Computed values

MACE-MPA-0 (machine-learned potential) predicts that the Zr-Nb-Mn compound ZrNb2Mn (space group Immm, No. 71) has a heat of formation of -0.03 eV atom⁻¹.